compound & space group & system & functional & remark & result \\
\hline
AlN(10-10) surface with each top-layer Al capped by one NH2 and each top-layer N by one H & - & band of the antisymmetric N-H stretch of weakly hydrogen-bonded NH2 bonded to Al (3 modes per cell) at the reacting site before the step N-H* + Hf(NEtMe)4 → N-Hf(NEtMe)3* + HNEtMe, 0.9 nm² cell & rev-vdW-DF2 & - & harmonic wavenumber (intensity-weighted mean) 3444 cm-1 \\
the reaction SiCl2* → SiCl* + Cl* on Co/Si-terminated CoSi(100) precovered with 10.2 O per nm² & - & 1.17 nm² cell & r2SCAN+rVV10//rev-vdW-DF2 & the same calculation in rev-vdW-DF2 missed its lab check on clean surfaces' barriers; the surface itself rearranges; the energy of spin polarization is rev-vdW-DF2's; the layer rearranges into a lower form than its reference; an adsorbed state may be short-lived; the layer has a lower arrangement that the search missed; the saddle has no imaginary mode on a rigid slab; may include a further rebuilding of the surface; the slab's lower magnetic state isn't used & reverse activation barrier from the separately adsorbed products 0.93 eV \\
the gas-phase dissociative ionization e⁻ + BH2Ph → BHPh⁺ + H + 2 e⁻ & - & - & B2GP-PLYP-D3(BJ)//ωB97X-D3(BJ) & not checked against measurements & thermochemical threshold energy at 0 K 10.85 eV \\
thermal ALD of NiSi2 on Si-terminated NiSi2(111) from Ni(CO)4, then SiH3N(CH3)2 & - & doses: 10 Pa for 2 s then 100 Pa for 10 s, with 5 s purges & a mean-field microkinetic model on r2SCAN+rVV10//rev-vdW-DF2 (worse than guessing on published processes) & this model missed its lab check; growth from the precursor alone may be false; the model has no sink for the precursor's carbon, so any that stays limits growth; self-limited growth & net Ni growth per cycle (300 °C) 3.5 atoms/nm²; net Si growth per cycle (300 °C) 7.1 atoms/nm² \\
the aqueous cleavage of the Si-F bond of Si(OSiH3)(OH)2-F (a cluster model of fluorinated SiO2) by acid hydrolysis with H3O⁺ & - & 3 further explicit waters, etchant at 1 mol/L, associative path & ωB97M-V/SMD//B3LYP-D4 & this method missed its lab check; probably too high, as the hydronium must stay beside the bond & Gibbs energy barrier at 25 °C (largest rise from the reactants or any minimum reached first) 101.4 kJ/mol; log10 of the Eyring rate per bond in s⁻¹ (25 °C, 1 mol/L of etchant) -5.0; log10 of the second-order Eyring rate constant per bond in L mol⁻¹ s⁻¹ (25 °C, dilute limit) -5.0 \\
Pt7Cu & Fm-3m & r2SCAN structure & LAK & - & mean Fermi velocity 5.61 ×10⁵ m/s \\
amorphous In-Ga-Zn oxide (In:Ga:Zn = 2:1:3) & - & O atom (bonded to 1 In and 2 Zn at 1.84 to 2.11 Å), defect-free, quenched sample 2 & LAK on r2SCAN geometries & such values missed their lab check; a learned potential made the glass & quadrupole coupling C_Q of ¹⁷O 3.70 MHz \\
H2S on bare beta-Ga2O3(010) & - & coverage 0.73 per nm², reacted: split into SH (on Ga) and H (on O), 1 S-H bond opened & rev-vdW-DF2//r2SCAN+rVV10 & not checked against measurements; the surface is metastable, as it has a lower form; other products may be lower & reactive adsorption energy from the gas (negative if exothermic) -2.46 eV \\
amorphous SiO2 with 4.1 OH per nm² & - & band of the bend of OH bonded to Si (mixed with the Si-O stretch of OH bonded to Si; motion of the slab's own bonds; the 3rd highest in wavenumber of 3 such; one mode per cell) at the reacting site before the step O-H* + O-SiMe2(NMe2)* → (O)2SiMe2* + HNMe2 (earlier: SiMe2(NMe2)2 binds at O-H and loses NMe2 as HNMe2), 1.5 nm² cell & rev-vdW-DF2 & such values missed their lab check in r2SCAN+rVV10; one small patch, and a learned potential made the glass & harmonic wavenumber 1036 cm-1 \\
amorphous SiCN:H dielectric whose H atomic fraction is 39% (represented by Si36N22C28H54) & - & reaction Si-H + H2S → Si-SH + H2 of one molecule with one Si-H bond, lowest found in a search over such bonds & r2SCAN on r2SCAN+rVV10 geometries & barely checked against measurements; the glass is a bond-switching model; probably about 0.2 eV too low, to judge by coupled cluster on molecules & transition-state energy (relative to the free gas and the empty glass) 1.64 eV \\
aqueous-phase reaction of HF and H3O⁺ with the Si cluster model Si(OH)3-SiH3 that breaks the Si–Si bond & - & 3 further explicit waters, etchant at 1 mol/L, its parts already together, associative path & B3LYP-D4/C-PCM & this method missed its lab check & Gibbs energy rise at 25 °C (between the two points that set ωB97M-V's barrier) 112.4 kJ/mol \\
Al2Sc & Fd-3m & V_Al-V_Sc divacancy & DFT (PBEsol) & not checked against measurements & binding energy (positive if they attract) (Al vacancy and Sc vacancy) 0.20 eV \\
clean (110) surface of tungsten & - & C atom (in C5H5Ru; bonded to H, 2 C and Ru; one of 5 alike) of the adsorbed product of the step RuCp2 → Ru(C5H5)* + C5H5*, coverage 0.88 per nm² & RPBE ΔSCF on r2SCAN+rVV10 geometries & its lab check passed, but had no case like this; the product may have lower forms & core-level C 1s binding energy (from the Fermi level, calibrated to one measured line) 284.32 eV \\
atomic Rh adsorbed on Rh(111) precovered with 7.9 CO per nm² & - & 1.01 nm² cell & rev-vdW-DF2 & - & net Bader charge on the adsorbate 0.56 e; work function change on adsorption -0.75 eV; highest harmonic wavenumber of the adsorbate 182 cm-1 \\
Ti(NH3)I2(ads) → TiI2(ads) + NH3(ads) on mixed-terminated (N/Ti) TiN(100) & - & - & rev-vdW-DF2 & this method puts whole depositions too far uphill & reaction energy (each species adsorbed separately) 0.06 eV \\
NiAl & Pm-3m & defect complex of Ti_Al with off-centre C_Ni, CsCl type structure, 108-site supercell & PBEsol on rescaled r2SCAN geometries & not checked against measurements; the lone C has another site of nearly the same energy; may include binding to the vacancy beside C; only an order of magnitude, with no vibrational entropy & log10 of the equilibrium pairing constant (the pairs' concentration over the product of the lone atoms', all per host atom, in dilute solution at 100 °C) 12.4; log10 of the equilibrium pairing constant (the pairs' concentration over the product of the lone atoms', all per host atom, in dilute solution at 400 °C) 7.3 \\
6H-CaAlSi & P6_3/mmc & - & r2SCAN meta-GGA & - & lattice constant a 4.191 Å; lattice constant c 26.330 Å \\
bare Mo(110) versus 4H-SiC(0001), with one H on each top Si atom & - & initial uptake of MoO2Cl2 after the inhibitor (dimethylamino)trimethylsilane (100 Pa; a layer with a one-molecule gap in each cell wherever it stays), precursor at 10 Pa & transition-state theory on optB88-vdW//r2SCAN+rVV10 (no better than guessing on published processes) & r2SCAN+rVV10 missed its lab check on sticking probabilities; first steps on ideal surfaces, not a film's selectivity; the limits are for a further step that takes 1 s or no time; this approach missed its lab check on selectivity; uptake on Mo(110) may be too high & lower limit of log10 of the uptake rate on Mo(110) over that on H-terminated SiC (400 °C) 11.0; lower limit of log10 of the uptake rate on Mo(110) over that on H-terminated SiC (550 °C) 9.8; upper limit of log10 of the uptake rate on Mo(110) over that on H-terminated SiC (400 °C) 12.5; upper limit of log10 of the uptake rate on Mo(110) over that on H-terminated SiC (550 °C) 13.3 \\
As + Sn system (two neutral atoms in free space) & - & lowest electronic state found, spin-unrestricted & scalar-relativistic LDA & unlike r2SCAN's & net number of unpaired spins (0.4 Å apart) 3; net number of unpaired spins (0.5 Å apart) 1; net number of unpaired spins (0.6 Å apart) 1 \\
bare Co(0001) & - & surface Co atom (bonded to 9 Co, and to Mg of the adsorbate; level with the adsorbate-free surface's top heavy atom; one of 3 alike) beside reacted MgCp2 (split into C5H5Mg (on Co) and C5H5 (on Co)), coverage 1.19 per nm² & RPBE ΔSCF on r2SCAN+rVV10 geometries & its lab check passed, but had no case like this; its calibration, in a metal, may not carry over; other products may be lower; about the mean of a spin-split line & core-level Co 2p3/2 binding energy (from the Fermi level, calibrated to one measured line) 778.18 eV \\
non-crystalline InGaZnO4 carrying 6.9 OH per nm² of surface & - & surface O atom (bonded to 2 Zn, and to Al of the adsorbate; 0.2 Å below the adsorbate-free surface's top heavy atom) beside the adsorbed product of the step O-AlCl2* + H2O → O-AlCl(OH)* + HCl (earlier: AlCl3 monomer binds at O-H and loses Cl as HCl), coverage 0.86 per nm² & r2SCAN+rVV10 & one small patch, and a learned potential made the glass; the surface is metastable, as it has a lower form; the product may have lower forms & shortest bond length O-Zn 1.93 Å; longest bond length O-Zn 1.94 Å; bond length O-Al (to the adsorbate) 1.73 Å \\
LaNi2Ge2 & I4/mmm & r2SCAN structure & r2SCAN + spin-orbit coupling + Boltzmann transport with a constant mean free path & the same calculation in r2SCAN missed its lab check & ordinary weak-field Hall coefficient at 295 K (negative if electron-like) (field along a) 2.27 ×10⁻¹⁰ m³/C; ordinary weak-field Hall coefficient at 295 K (negative if electron-like) (field along c) -0.355 ×10⁻¹⁰ m³/C; ordinary weak-field Hall coefficient at 295 K (negative if electron-like) (averaged over directions) 1.40 ×10⁻¹⁰ m³/C \\
cleavage of bromine from surface-bound SiBr2Cl2, with SiBrCl2 and Br both staying adsorbed, on TaSi2(10-12) terminated by silicon & - & - & r2SCAN+rVV10//rev-vdW-DF2 & not checked against measurements & reaction energy (each species adsorbed separately) -1.29 eV \\
MoOCl4 adsorbed on a bare RuO2(110) slab & - & coverage 0.85 per nm², reacted: split into MoOCl3 (on O and Ru) and Cl (on Ru), 1 Mo-Cl bond opened & r2SCAN+rVV10 & this method missed its lab check; the slab's magnetism is unchecked; the slab's magnetism is probably much exaggerated; other products may be lower & reactive adsorption energy from the gas (negative if exothermic) -3.42 eV \\
β-ZrF4(-111) & - & ligand transfer F* + SiHCl(CH3)2 → Cl* + SiHF(CH3)2, which hands Cl to a top Zr atom (originally bonded to 6 F), 1.80 nm² cell & transition-state theory on RPBE//r2SCAN+rVV10 & r2SCAN+rVV10 missed its lab check on barriers; the barrier may be largely the molecule's release from another site & log10 of the rate of crossing the barrier in s⁻¹ (from the gas at 1 Torr, per free site, 150 °C) -14.2; log10 of the rate of crossing the barrier in s⁻¹ (from the gas at 1 Torr, per free site, 250 °C) -11.4; log10 of the rate of crossing the barrier in s⁻¹ (from the gas at 1 Torr, per free site, 350 °C) -9.5 \\
N-adsorbed Mo(100) (θ = 1.3 N/nm², initially adsorbate-free surface) & - & removal of one surface atom as Mo(g), 0.79 nm² cell & r2SCAN+rVV10 & not checked against measurements; an upper bound; r2SCAN+rVV10's magnetism here may be an artefact & removal energy (at the easiest site found, with any ligands taken from the surface) 6.36 eV \\
organosilicate glass (SiCOH) with one methyl group to each Si (modelled as Si22C22O33H66) & - & reaction Si-O + NH3 → Si-NH2 + H-O of one molecule with one Si-O bond, at one 1.63 Å bond picked as typical, with the attacked Si bonded to 3 O and 1 C, and the leaving O to 2 Si at an angle of 148° to the bond & PBE0-D3(BJ) on r2SCAN+rVV10 geometries & not checked against measurements; the glass is a bond-switching model & energy of the molecule beside the bond before it reacts (relative to the free gas and the empty glass) -0.02 eV \\
polar orthorhombic (Pca21) HfO2 with Dy on 12.5% of the cation sites and compensating vacancies on 3.12% of the O sites & - & stress-free, one quasi-random Hf28Dy4O62 cell & r2SCAN meta-GGA & not checked against measurements & Hill bulk modulus 206 GPa; Hill shear modulus 93 GPa \\
amorphous mixed oxide of indium, gallium and zinc in the atomic proportions 4:1:1 & - & O atom (bonded to 2 In, 1 Ga and 1 Zn; 3.04 Å from the defect) at an O vacancy holding two H (charge +2; as one H on metal and a hydroxyl; the missing O was bonded to 2 In, 1 Ga and 1 Zn; nearest metals In at 1.6 Å, Ga at 2.4 Å, In at 2.5 Å, Zn at 2.8 Å and In at 3.7 Å) & r2SCAN meta-GGA & such values missed their lab check; a learned potential made the glass; the sign means little, as η is near 1 & quadrupole coupling C_Q of ¹⁷O -1.97 MHz; field-gradient asymmetry η 0.99 \\
oxygen vacancy (V_O) close to the interface between amorphous ZrO2 and amorphous SiO2 & - & 2.7 Å into the amorphous ZrO2 from interface 1, at a site bonded to 3 Zr & r2SCAN meta-GGA & one site in one model; includes a wider rearrangement of the stack; not converged with the cell's size; a lower structure may be missing; the same calculation in HSE06 missed its lab check & effective correlation energy U (charge +1) 0.27 eV \\
amorphous mixed oxide of indium, gallium and zinc in the atomic proportions 2:1:2 & - & O atom (bonded to 2 In and 1 Zn; to 3 In and 1 Zn without the defect; 2.79 Å from the defect) at an O vacancy (charge 0; the missing O was bonded to 3 In and 1 Ga; nearest metals Ga at 1.8 Å, In at 2.0 Å, In at 2.4 Å, In at 2.5 Å and Ga at 3.5 Å) & r2SCAN meta-GGA & such values missed their lab check; a learned potential made the glass & quadrupole coupling C_Q of ¹⁷O 4.09 MHz; field-gradient asymmetry η 0.68 \\
SiCH3 adsorbed on Mo/Si-terminated tetragonal MoSi2(110) & - & - & optB88-vdW//rev-vdW-DF2 & the same calculation in rev-vdW-DF2 missed its lab check & formation energy (against CH4(g), SiH4(g) and H2(g)) -0.45 eV \\